{"compound": "orthorhombic BaAu2GaGe", "space_group": "Cmme, #67", "system": "substitutional Cu impurity at the Ga site (Cu_Ga), 1 in 6", "method": "r2SCAN+SOC", "average DOS within approximately ±0.4 eV of the Fermi level [states/eV per atom]": 0.476}